Simulation summary

Si on Ge's site next to interstitial F in diamond-cubic Ge (Fd-3m) (at the measured lattice, charge -1, atom: Ge with 1 Si at 2.41 Å, 3 Ge at 2.43 to 2.48 Å and 1 F at 2.74 Å, 2.4 Å from the defect) was studied in PBEsol ΔSCF on r²SCAN geometries (remark: such values missed their lab check; one k-point can split like atoms by about 0.3 eV), where its Ge 2p core-level shift relative to the perfect crystal equals -0.37 eV. Within LAK on r²SCAN geometries, a Zn atom (bonded to 4 O; to 5 O without the defect; 2.47 Å from the defect) at interstitial H (charge -1; as a hydroxyl; nearest metals Zn at 2.5 Å, In at 2.5 Å, In at 2.7 Å, Zn at 2.7 Å and Zn at 2.8 Å) in amorphous InGaZnO4 (cooled at 270 K/ps) (remark: such values missed their lab check; a learned potential made the glass; the structure isn't a minimum in HSE06; it may ionize in a larger cell; metals trap two of the electrons, and in HSE06 such forms are almost never as stable as charge +1; includes a lasting rearrangement of the glass) is found to have a QCC C_Q for Zn-67 of -17.4 MHz. Within ωB97M-V/C-PCM//B3LYP-D4, the aqueous reaction with reactants H$_{2}$O and Si(OH)(OSiH$_{3}$)$_{2}$(NHSiH$_{3}$) and products SiH$_{3}$(OH) and Si(OH)$_{2}$(OSiH$_{3}$)(NHSiH$_{3}$) (in pure water, 1 M undissociated molecules, continuum solvation only) (remark: checked against only a few measurements) is found to have a ΔG at 25 °C of 4.1 kJ mol⁻¹. the elementary step MoO$_{2}$Cl$_{2}$* + Si* → MoO$_{2}$Cl* + SiCl* on Mo(110) was studied in r²SCAN+rVV10//rev-vdW-DF2 (remark: the same calculation in rev-vdW-DF2 missed its lab check; only an estimate, as no saddle converged), where its transition-state energy relative to the separately adsorbed reactants equals 1.58 eV.